Computed values

1. an O dangling bond (backed by three Hf) near the interface of amorphous HfO2 on monolayer WS2, 1.8 Å into the amorphous HfO2 from interface 1, total charge 0, reaction: O-H + H′2 → O-H′ + HH′: r2SCAN+rVV10 (remark: one path at one site in one model; an end point may not be fully relaxed; the path dips below its end; not checked against measurements) energy of the final configuration relative to an isolated uncharged passivated centre and one H2 molecule in vacuum -0.04 eV
2. an As dangling bond (backed by two Ga) near the interface of Al2O3 on As-terminated GaAs(001), 0.7 Å into the GaAs from interface 1, the upper As-terminated (001) face of GaAs against Al2O3, total charge 0, reaction: As-H + H′2 → As-H′ + HH′: HISS (remark: one path at one site in one model; an end point may not be fully relaxed; not checked against measurements) energy of the final configuration relative to an isolated uncharged passivated centre and one H2 molecule in vacuum 0.29 eV